[r2SCAN with semicore states] amorphous InGaZnO4 (cooled at 3 K/ps), O atom (bonded to 3 In and 1 Ga at 1.94 to 2.24 Å), defect-free, quenched sample 4 (remark: such values missed their lab check; a learned potential made the glass): C_Q (e²qQ/h) of ¹⁷O = 1.37 MHz
[LAK on r2SCAN geometries] amorphous mixed oxide of indium, gallium and zinc in the atomic proportions 1:1:2, O atom (bonded to 1 In, 1 Ga and 2 Zn; 2.93 Å from the defect) at an O vacancy (charge 0; the missing O was bonded to 1 In, 1 Ga and 2 Zn; nearest metals Zn at 1.8 Å, Ga at 2.1 Å, In at 2.5 Å, Zn at 2.6 Å and Zn at 2.9 Å) (remark: such values missed their lab check; a learned potential made the glass): C_Q (e²qQ/h) of ¹⁷O = -3.14 MHz